formula; system; theory; reacting C-H distance at the transition state [Å]; reacting H-Ru distance at the transition state [Å]; reacting C-Ru distance at the transition state [Å]
clean (0001) surface of ruthenium; "reaction HfCp(NMe2)3 → C11H22HfN3* + H* (by C-H scission; HfCp(NMe2)3 = (cyclopentadienyl)tris(dimethylamido)hafnium) at a full inhibitor layer of trimethoxy(propyl)silane (bound by Si(nPr)(OMe)3 → SiC6H15O3* + ½ H2; 1.9 per nm²), less one molecule per cell,, 1.57 nm² periodic slab model"; r2SCAN+rVV10; 1.48; 1.69; 2.08